Computed values

## CdZnS2(11-20) slab (P3m1, No. 156), d_slab = 3.9 Å
DFT-PBEsol results
nearest-neighbor distance averaged over all atoms: 2.321 Å
separation of the film's two opposite outermost atomic planes: 2.584 Å
shortest interatomic distance: 2.240 Å

## EuGe2-type calcium disilicide (P-3m1, No. 164)
DFT (LDA) results
electronic DOS in a window of about ±0.2 eV centered on the Fermi energy: 0.204 states/eV per atom
mean magnitude of the group velocity on the Fermi surface: 6.509 10⁵ m/s

## In2PSb (P3m1, No. 156)
PET-OMat-S+D3(BJ) (machine-learned potential) results
softest optical mode frequency at q = 0 (negative if unstable): 31.05 cm-1

## In2AsSb(11-20) slab (P3m1, No. 156), d_slab = 8.9 Å
DFT-r2SCAN results
VBM depth below vacuum: 5.13 eV

## Ba2Ag4HfZrO8 (P-1, No. 2)
MACE-MPA-0 (machine-learned potential) results
enthalpy of formation: -2.11 eV/atom

## bismuth oxyselenide (I4/mmm, No. 139), neutral O interstitial (O_i), periodic cell with 25 atoms
HSE06@PBE results
computed widest band gap in the vicinity of the Fermi level: 1.079 eV
computed HOMO-LUMO gap: 1.079 eV

## sulvanite copper niobium sulfide (P-43m, No. 215), neutral Cu-on-Nb antisite (Cu_Nb), 32-atom supercell, elemental reference states
MACE-MPA-0 (machine-learned potential) results
formation enthalpy: 4.25 eV

## Sc2GaAlN4(110) slab (P4/mmm, No. 123), d_slab = 8.7 Å
DFT-PBE results
electron affinity χ: 3.25 eV

## InGaPAs (Pmn21, No. 31)
PBE0@PBE results
computed E_gap: 1.64 eV

## SnGeSe4 (C2/m, No. 12)
PBE+D3(BJ) results
volume per atom: 23.8 Å³ per atom

## Bi2Sb2S3Te3, atomically thin sheet
DFT-r2SCAN results
remark: doubtful
electron affinity χ: 5.08 eV

## gold diantimonide (Pa-3, No. 205), As incorporated on the Sb sublattice (As_Sb), 1/16 substitution
DFT-PBEsol results
remark: doubtful: it includes the strain energy of another functional's geometry
energy of substitution: 0.20 eV